Computed values

When an O vacancy with added H near the interface of amorphous HfO2 on amorphous InGaZn4O7 (6.7 Å into the amorphous InGaZn4O7 from interface 1) is calculated with HISS (remark: one site in one model; not checked against measurements), the energy released on binding a free H atom, with the defect in charge state +1 both before and after is 3.70 eV. When carbon on oxygen's site with extra hydrogen near the interface of amorphous SiO2 on amorphous InGaZnO4, model 2 (1.7 Å into the amorphous SiO2 from interface 1) is calculated with HSE06 hybrid DFT (remark: one site in one model), the net spin moment, q = -1 is 0.00 μB. When Al_Ti–V_Ti defect complex in tetragonal Al3Ti (titanium trialuminide) (space group I4/mmm) (D022 structure) is calculated with r2SCAN meta-GGA (remark: this method missed its lab check on diffusion in compounds), the effective defect formation energy in the stoichiometric compound at 300 °C is 2.73 eV. We ran r2SCAN meta-GGA on cleavage along the (110) plane of cubic CoSi2 (cobalt disilicide) (space group Fm-3m) (fluorite-type structure, cut between atomic planes 1.88 Å apart, with Co and Si outermost on both sides) and found that its normal traction T_n at rigid opening δ = 0.15 Å is 18.9 GPa, its normal traction T_n at rigid opening δ = 0.3 Å is 28.4 GPa, its normal traction T_n at rigid opening δ = 0.45 Å is 31.4 GPa, its normal traction T_n at rigid opening δ = 0.49 Å is 31.2 GPa, its normal traction T_n at rigid opening δ = 0.6 Å is 30.7 GPa and its normal traction T_n at rigid opening δ = 0.8 Å is 26.5 GPa. We ran HSE06//r²SCAN+rVV10 on AlN(10-10), with one OH on each top Al and one H on each top N, after adsorbing 1.1 HF per nm² (0.93 nm² cell) (remark: a rebuilt layer, which a real surface needn't reach; the starting surface has a lower form) and found that its E_v of the slab's upper half relative to E_vac is -6.06 eV and its vacuum-referenced CBM projected on the upper half of the slab is -1.02 eV. When the reaction O-H* + Ru(cymene)(chd) → O-Ru(cymene)(chd·H)* (Ru(cymene)(chd) = (1,3-cyclohexadiene)(p-cymene)ruthenium) on amorphous SiO2 with 4.1 OH per nm² (1.45 nm² cell, gas at 10 Pa) is calculated with transition-state theory on optB88-vdW//r²SCAN+rVV10 (remark: r2SCAN+rVV10 missed its lab check on sticking probabilities; a lower path may exist; one patch of a glass that a learned potential made; the product can fall back, so it assumes a further step that takes 1 s; the saddle may be that of another motion; the slab has a lower form), the log10 of the site-normalized net reaction rate in s⁻¹ at 150 °C, with competing channels neglected is -2.2, the log10 of the site-normalized net reaction rate in s⁻¹ at 250 °C, with competing channels neglected is -3.1, the log10 of the site-normalized net reaction rate in s⁻¹ at 350 °C, with competing channels neglected is -5.2 and the log10 of the site-normalized net reaction rate in s⁻¹ at 450 °C, with competing channels neglected is -6.7. When interstitial B in BN (space group F-43m) (charge 0, spin 1/2, about C2v symmetry, nucleus: B with 4 N at 1.52 to 1.57 Å, 4.51 Å from the atom with the most spin, mean of 4 alike) is calculated with DD-PBE0 on HSE06 geometries, the ¹¹B Fermi contact term A_iso is 5.28 MHz, the A_dip(¹¹B) (A∥ = A_iso + 2A_dip) is 0.70 MHz, the nuclear quadrupole coupling constant of ¹¹B is 0.23 MHz and the spin-up minus spin-down electron count in the atom's Voronoi cell is 0.005 electrons. When an O atom (neighbours Zn at 1.84 Å (which has 3 O), Zn at 2.01 Å (5 O), In at 2.18 Å (6 O), In at 2.22 Å (6 O); 3.13 Å from the defect) at an O vacancy (charge +2; the missing O was bonded to 1 Ga and 2 Zn; nearest metals Zn at 2.4 Å, Zn at 2.5 Å, Ga at 2.7 Å, In at 2.9 Å and Ga at 3.4 Å) in amorphous oxide with a metal composition of In:Ga:Zn = 5:1:3 is calculated with HSE06 on r²SCAN geometries (remark: such values missed their lab check; a learned potential made the glass; the sign means little, as η is near 1), the ¹⁷O NMR quadrupolar coupling parameter C_Q is 3.43 MHz and the EFG asymmetry parameter η is 0.80. When the gas-phase dissociative electron attachment e⁻ + HfCl2(NEtMe) → HfCl2⁻ + NEtMe is calculated with PBE0-D3(BJ)//ωB97X-D3(BJ) (remark: not checked against measurements), the 0 K thermochemical threshold energy is 2.79 eV. When the gas-phase ion-pair formation e⁻ + PO(OMe)2 → P(OMe)2⁺ + O⁻ + e⁻ is calculated with ωB97M-V//ωB97X-D3(BJ) (remark: not checked against measurements), the 0 K thermochemical threshold energy is 10.22 eV. We ran r2SCAN meta-GGA on a Si–vacancy defect pair (Si(Ga)–v(As)) in zinc-blende gallium monoarsenide (net spin 0 μB at charge +2 and 1 μB at charge +1, in a metastable form at charge +2) (remark: one charge is never the lowest (negative U); the pair isn't bound at some charges; this method missed its lab check) and found that its double donor level (2+/+) above E_v is 0.37 eV and its double donor level (2+/+) below E_c is 0.59 eV. We ran r²SCAN+rVV10//rev-vdW-DF2 on gaseous ZnC8H19NO in the saturated vapor over solid Zn2(C6H14NO)2(Et)2 (C6H14NO has SMILES CC([O-])CCN(C)C) (molecular crystal, space group P-1, 2 formula units per primitive cell) (remark: the same calculation in rev-vdW-DF2 missed its lab check on differences between like compounds; melting and decomposition are ignored; the volume may be wrong, to judge by measurements) and found that its mole fraction at T(P_vap = 1 Torr) is 0.00063. When a Zn atom (bonded to 4 O and 1 H; to 5 O without the defect; 1.85 Å from the defect) at interstitial H (charge -1; as H on metal; nearest metals Ga at 1.8 Å, Zn at 1.9 Å, In at 2.0 Å, Ga at 3.3 Å and Zn at 3.7 Å) in amorphous oxide with a metal composition of In:Ga:Zn = 2:2:1 is calculated with HSE06 on r²SCAN geometries (remark: such values missed their lab check; a learned potential made the glass; usually not the lowest form at this charge), the ⁶⁷Zn quadrupole coupling constant (C_Q) is 21.9 MHz. When interstitial H near the interface of SiO2 on the polar faces of 4H-SiC (4.1 Å into the amorphous SiO2 from interface 2, the C face, (000-1), of 4H-SiC against SiO2, bonded to 1 O at charge +1, bonded to 1 Si at charge -1) is calculated with TASK (remark: one site in one model; the same calculation in HSE06 missed its lab check), the (+1/-1) charge transition level above the VBM of 4H-SiC is 2.21 eV. We ran r2SCAN meta-GGA on the Σ37 (610)[001] symmetric tilt grain boundary in CsCl-type IrAl and found that its radius of the largest interstitial hole, to the nearest nucleus is 2.30 Å. We ran LAK on r²SCAN geometries on an O atom (neighbours Ga at 1.85 Å (which has 4 O), Ga at 1.91 Å (4 O), In at 2.29 Å (5 O); 1.82 Å from the defect) at an O vacancy (charge +2; the missing O was bonded to 1 In, 2 Ga and 1 Zn; nearest metals Ga at 1.9 Å, Ga at 2.2 Å, Zn at 2.3 Å, In at 2.7 Å and Ga at 3.0 Å) in amorphous oxide with a metal composition of In:Ga:Zn = 2:3:1 (remark: such values missed their lab check; a learned potential made the glass) and found that its ¹⁷O NMR quadrupolar coupling parameter C_Q is 4.74 MHz and its EFG asymmetry parameter η is 0.07.